Task: estimate the HSE06 result for SrPbLu2O6 (R3).
Answer: calculated band gap E$_{g}$ 3.60 eV

Task: estimate the r2SCAN result for Gd$_{2}$AlGe$_{2}$ (C2/c, #15).
Answer: calculated band gap E$_{g}$ 0.00 eV

Q: What does HSEsol give for KLiGeF$_{6}$ (P31c, #159)?
A: The calculated band gap E$_{g}$ is 8.92 eV.

Q: What does DD-r2SCANH with spin-orbit coupling give for TlHgF$_{3}$ (R3c, #161)?
A: The calculated band gap E$_{g}$ is 5.21 eV.

Task: estimate the r2SCAN result for Ti$_{2}$MnFeCo$_{4}$ (R3m, #160).
Answer: calculated band gap E$_{g}$ 0.00 eV

Q: What does HSE06 give for La3Ti2O4N3 (I-4m2)?
A: The calculated band gap E$_{g}$ is 2.23 eV.

Task: estimate the HSEsol result for LiBaScP2 (I-4m2).
Answer: calculated band gap E$_{g}$ 1.28 eV

Task: estimate the HSE06 result for RbLuF$_{4}$ (P$\bar{6}$, #174).
Answer: calculated band gap E$_{g}$ 8.78 eV

Task: estimate the GW (G0W0@r2SCAN) result for alpha-SnS (Pnma, #62).
Answer: calculated band gap E$_{g}$ 1.58 eV
In experiments on it, the band gap is 1.08 eV (orthorhombic, single crystal, 300 K, indirect, optical absorption).

Task: estimate the HSE06 result for ordered Sr$_{0.5}$Ca$_{0.5}$F$_{2}$ (I4$_{1}$/amd, #141).
Answer: calculated band gap E$_{g}$ 9.17 eV

Task: estimate the DD-r2SCANH with spin-orbit coupling result for LiAuF$_{4}$ (P4$_{2}$/m, #84).
Answer: calculated band gap E$_{g}$ 7.97 eV

Q: What does HSE06 give for ordered Na$_{1.5}$Li$_{0.5}$GeO$_{3}$ (P1, #1)?
A: The calculated band gap E$_{g}$ is 5.01 eV.